Calculated properties

Formula & Symmetry & Case & Method & Remark & Result \\
\hline
Cd$_2$HgMg$_2$S$_4$Se & Imm2 & - & DFT (PBEsol) & - & volume 19.7 Å³/atom \\
Sc$_5$AuAl$_4$ & P4/mmm & (110) face, 4.8 Å film & r2SCAN meta-GGA & - & density of states within about 0.2 eV of the Fermi level 0.846 states/eV per atom \\
MgLa$_2$Y & P4mm & neutral La antisite on the Mg site, 32-atom cell, from the pure elements & DFT-LDA & doubtful: it includes the strain energy of another functional's geometry & formation energy 0.62 eV \\
PtPd$_5$As & P4/mmm & Si-on-As substitution, 1 in 4 & r2SCAN meta-GGA & - & density of states within about 0.4 eV of the Fermi level 0.723 states/eV per atom \\
Zr$_3$PtN & Cmcm & neutral missing Zr atom (15-fold site), 30-atom cell & r2SCAN meta-GGA & - & largest shift of a host atom 0.185 Å \\
B20 MnSi & P213 & (001) surface, 6.7 Å film & r2SCAN meta-GGA & - & magnetic moment 1.10 μB/atom \\
Ti$_6$CSb$_2$ & Fm-3m & (111) face, 19.1 Å film & HSE06 hybrid DFT & doubtful: it includes the strain energy of another functional's geometry & surface energy 1.41 J/m2 \\
CsCl-type PdIn & - & Mo-on-Pd substitution, 1 in 16 & DFT (PBEsol) & - & substitution energy 2.01 eV \\
MgZn$_2$S$_2$Te & Imm2 & Cu-on-Mg substitution, 1 in 5 & HSE06 hybrid DFT & - & calculated widest gap near the Fermi level 1.544 eV; calculated gap between filled and empty levels 0.000 eV \\
Mo$_2$GaC MAX phase & P6$_3$/mmc & Si-on-Ga substitution, 1 in 8 & HSE06 hybrid DFT & doubtful: it includes the strain energy of another functional's geometry & substitution energy 0.05 eV \\
SrAsO$_3$ & C2/m & - & DFT (PBEsol) & doubtful & hole mass (harmonic mean over directions) 0.682 m_e \\
MnFe$_2$PtNi$_2$ & P4mm & (110) face, 3.7 Å film & DFT (PBEsol) & not the ground state; doubtful & spin polarisation near the Fermi level -53.00 % \\